TiAl2 (P63/mmc) was studied in HSEsol, where its electronic DOS in a window of about ±0.4 eV centered on the Fermi energy equals 0.281 states/eV per atom.
the Nb4VIr5(110) surface (P4/mmm) (8.0 Å thin film) was studied in LDA (remark: doubtful: it includes the strain energy of another functional's geometry), where its surface energy γ equals 3.51 J/m².
Within HSE06, Rb2OsO4 (I-42m) is found to have a G_VRH of 3.37 GPa, a Young's modulus E in the Hill approximation of 9.42 GPa, a second-order elastic constant C11 of 28.52 GPa, a second-order elastic constant C12 of 11.48 GPa, a second-order elastic constant C13 of 10.47 GPa and a second-order elastic constant C33 of 18.92 GPa.
the SrZn2InGa(100) surface (I4mm) (8.8 Å thin film) was studied in r2SCAN+SOC (remark: doubtful: it includes the strain energy of another functional's geometry), where its surface energy γ equals 0.89 J/m².
ilmenite LiNbO3 was studied in optB88-vdW, where its calculated maximum gap around the Fermi energy equals 4.014 eV and its calculated E_LUMO − E_HOMO equals 4.014 eV. As measured, LiNbO3 (R3c) has an optical gap of 3.78 eV (single crystal, indirect, non-reduced crystal, optical absorption).
A neutral Sn-site vacancy (VSn) in a sheet of SnPtO4 (36-atom supercell) was studied in PBEsol (remark: doubtful), where its WF equals 7.34 eV.
Within LAK, La2PoTe (P4/mmm) (remark: doubtful: it includes the strain energy of another functional's geometry) is found to have an E_mix (ref. LaPo and LaTe, both Fm-3m) of 8.197 meV atom⁻¹.
Neutral antisite W on the Mo sublattice (WMo) in ordered NbW0.5Mo0.5 (P4/mmm) (32-atom supercell, elemental reference states) was studied in PBEsol, where its defect formation enthalpy ΔHf equals 0.17 eV.
Ta7W (Cmmm) was studied in r²SCAN, where its electronic DOS in a window of about ±0.4 eV centered on the Fermi energy equals 1.160 states/eV per atom.
the KAgC2(110) surface (P4/mmm) (14.9 Å thin film) was studied in HSE06, where its EA equals 2.46 eV.
Within HSE06, the Lu2O2Se(11-20) surface (P-3m1) (5.6 Å thin film) is found to have a surface energy γ of 1.19 J/m².
Within r²SCAN, Pt7Ag5 (C2/m) is found to have a mean atomic volume of 15.9 Å³ per atom.
The (110) surface of TaPt8 (I4/mmm) (5.9 Å film) was studied in WC, where its electronic DOS in a window of about ±0.2 eV centered on the Fermi energy equals 0.969 states/eV per atom.
Within PBEsol, the Hf2FeIn(110) surface (P4/mmm) (6.4 Å thin film) is found to have a WF of 4.14 eV.
the InCrO3(001) surface (Pnma) (7.7 Å thin film) was studied in HISS (remark: not the ground state), where its calculated energy band gap equals 3.35 eV.
Within LDA, BeAg2I4 (I-42m) (remark: doubtful: it includes the strain energy of another functional's geometry) is found to have a formation energy of -0.58 eV atom⁻¹.
The (0001) surface of Ba4Au3 (R-3m) (9.1 Å film) was studied in PBEsol, where its WF equals 2.22 eV.
Nb at the Ti position (NbTi) (6-fold site) in Ti2Ni (Fd-3m) (1 out of 16) was studied in r²SCAN, where its a-axis lattice constant equals 11.26 angstrom, its ⟨dNN⟩ (dopant site, 6-fold coordination) equals 2.546 angstrom and its per-atom volume change ΔV/V0 equals 0.572 %.
Within r2SCAN+D4, a neutral Sb vacancy (site 2 of 2) in BiInSb2Te6 (P1) (30-atom cell, from the pure elements) (remark: doubtful: it includes the strain energy of another functional's geometry) is found to have a defect formation enthalpy ΔHf of 1.96 eV.
the V4AuAsN2(11-20) surface (P-6m2) (4.5 Å thin film) was studied in WC, where its WF equals 4.19 eV.
Ga at the Sn position (GaSn) in Li2Sn2Se3 (P-1) (1 out of 10) was studied in PBEsol, where its substitution energy equals 0.60 eV.
Within MACE-MPA-0 (machine-learned potential), neutral antisite Al on the La sublattice (Al_{La}) in La3VAlS7 (P63) (24-atom supercell, elemental reference states) (remark: not the ground state) is found to have a defect formation enthalpy ΔHf of 4.32 eV.
Within HSE06, a neutral Zr-on-Hf antisite in MgHfZr6 (P4/mmm) (32-atom cell) is found to have an electronic DOS in a window of about ±0.4 eV centered on the Fermi energy of 0.949 states/eV per atom.
Within r²SCAN, neutral antisite Au on the Sb sublattice (AuSb) in full-Heusler Ba2AuSb (32-atom supercell) is found to have a max. atomic spin moment ms of 0.237 μ_B.